First-principles data

ordered Al0.25In0.75N [P63mc] by PET-OMat-S (machine-learned potential) → energy of mixing from AlN and InN in the P63mc structure 27.12 meV/atom